Within HISS, the (11-20) facet of InZnVF$_6$ in P312 (5.3-Å-thick slab) is found to have a valence band maximum below the vacuum level of 7.04 eV.
Within DFT (r2SCAN), a (10-10)-oriented film of MgSc$_2$SnO$_6$ (thickness: approx. 9 Å, indexing: ordered cell, substitution: In for outermost Sc) is found to have a valence band maximum below the vacuum level of 6.05 eV.
Within r2SCAN+D4, the (001) facet of Fr$_5$HF$_4$ in I4/m (9.2-Å-thick slab) is found to have a valence band maximum below the vacuum level of 3.32 eV.
A nanosheet of germanium phosphide in P-3m1 (thickness 1 layer) was studied in HSE06+D3(BJ), where its valence band maximum below the vacuum level equals 6.27 eV.
Within DFT (LDA), the (110) facet of BiGaSe$_3$ in P2$_1$/m (13.9-Å-thick slab) is found to have a valence band maximum below the vacuum level of 5.74 eV.
Within vdW-DF2, a neutral S vacancy (next to 1 Sn and 2 W) in a sheet of SnWMoS6 (27-atom cell) is found to have a valence band maximum below the vacuum level of 5.71 eV.
Within vdW-DF-cx, a nanosheet of Bi$_2$Sb$_2$S$_3$Te$_3$ in P2/m (2 ML) is found to have a valence band maximum below the vacuum level of 5.13 eV.
The (001) facet of scheelite-type RbO$_4$I (12.9-Å-thick slab) was studied in hybrid DFT (HSE06), where its valence band maximum below the vacuum level equals 9.00 eV.